Computed values

monoclinic PbGeO2 [Pc] | rev-vdW-DF2 | electron effective mass m* 0.59 m_e
rhombohedral GeBi2S2Te2 [R3m] | PBE | electron effective mass m* 0.20 m_e
Sr2HfTiO6 [I4/m] | PBE (remark: doubtful) | electron effective mass m* 0.77 m_e
cubic Cs2CdHgCl6 [Fm-3m] | LDA | electron effective mass m* 0.19 m_e